DFT results

Mg6Sn2Si (Immm) by r2SCAN + SOC → energy separation between the VBM and the split-off band 0.34 eV, spin splitting of the valence band 0.00 meV, valence-band linear Rashba/Dresselhaus spin-splitting coefficient 0.00 eV Å, conduction-band spin splitting 0.00 meV, CB spin-splitting coefficient α 0.00 eV Å